With r²SCAN+rVV10, we obtain for CoNi2O6 (No. 162) a maximum magnetic moment on an individual atom of 0.81 μ_B, a volume magnetization μ_0M of 0.00 T and a min(E_non-FM) − E_FM of -5 meV per magnetic atom.

With r2SCAN, we obtain for Be2Pt (No. 180) a net magnetic moment μ of 0.00 Bohr magnetons per atom.